Simulation summary

Task: estimate the harmonic transition-state theory on r²SCAN+rVV10//rev-vdW-DF2 result for the Si-transfer step from adsorbed SiCH3 to the Mo(110) surface, SiCH3* → CH3* + Si* (remark: the same calculation in rev-vdW-DF2 missed its lab check on barriers).
Answer: 200 °C forward rate constant, log10(k/s⁻¹) -1.1, 300 °C forward rate constant, log10(k/s⁻¹) 1.2, 400 °C forward rate constant, log10(k/s⁻¹) 2.8 and log10 of the reverse reaction rate per site in s⁻¹ at unit coverages and 300 °C 1.5

Q: What does harmonic transition-state theory on optB88-vdW//rev-vdW-DF2 give for conversion of surface-bound cyclo[C(CC)CHCHC(CH)CHCH] to cyclo[C(C)CHCHC(CC)CHCH] by O adatoms, with OH* as co-product, on Ru(0001) (remark: the same calculation in rev-vdW-DF2 missed its lab check on barriers)?
A: The log10 of the forward rate constant in site⁻¹ s⁻¹ at 200 °C and unit coverages is -2.0, the log10 of the forward rate constant in site⁻¹ s⁻¹ at 300 °C and unit coverages is 0.7, the log10 of the forward rate constant in site⁻¹ s⁻¹ at 400 °C and unit coverages is 2.6 and the log10 of the reverse reaction rate per site in s⁻¹ at unit coverages and 300 °C is 5.1.

Task: estimate the harmonic transition-state theory on r²SCAN+rVV10//rev-vdW-DF2 result for *Al(N(CH3)2)3Cl → *Al(N(CH3)2)2Cl + *N(CH3)2 on Al3Sc(111) (Al/Sc termination) (remark: the same calculation in rev-vdW-DF2 missed its lab check on barriers).
Answer: 200 °C forward rate constant, log10(k/s⁻¹) 7.5, 300 °C forward rate constant, log10(k/s⁻¹) 8.6, 400 °C forward rate constant, log10(k/s⁻¹) 9.4 and log10 of the reverse reaction rate per site in s⁻¹ at unit coverages and 300 °C 5.9

Q: What does harmonic transition-state theory on rev-vdW-DF2 give for the surface reaction C5H5* + O* → cyclo[CCHCHCHCH]* + OH* over Rh(111) (remark: this method missed its lab check on barriers)?
A: The log10 of the forward rate constant in site⁻¹ s⁻¹ at 200 °C and unit coverages is -3.6, the log10 of the forward rate constant in site⁻¹ s⁻¹ at 300 °C and unit coverages is -0.6, the log10 of the forward rate constant in site⁻¹ s⁻¹ at 400 °C and unit coverages is 1.5 and the log10 of the reverse reaction rate per site in s⁻¹ at unit coverages and 300 °C is 6.9.